At the r2SCAN level, tetragonal FePt$_{2}$Be (P4/mmm) shows a K$_{0}$ of 223 GPa.
According to r²SCAN+U, triclinic CrTi$_{2}$O$_{5}$ (P$\bar{1}$) has a K$_{0}$ of 204 GPa.
According to r2SCAN, jadeite (NaAlSi$_{2}$O$_{6}$) (C2/c) has a K$_{0}$ of 139 GPa. As measured, it has a bulk modulus of 143 GPa (jadeite, single crystal, 298 K, adiabatic).
According to r2SCAN, orthorhombic (N$_{2}$H$_{6}$)(AsF$_{3}$)F$_{2}$ (Pnn2) has a K$_{0}$ of 21 GPa.
According to r2SCAN, tetragonal ditantalum silicide (I4/mcm) (NM calculation) has a K$_{0}$ of 229 GPa.
At the r2SCAN level, hexagonal Co$_{2}$Al$_{5}$ (P6$_{3}$/mmc) shows a K$_{0}$ of 146 GPa.
According to r²SCAN+rVV10, tetragonal Cu$_{2}$MgSnTe$_{4}$ (I$\bar{4}$2m) has a K$_{0}$ of 50 GPa.
At the r2SCAN level, YIrGe2 (Immm) shows a K$_{0}$ of 134 GPa.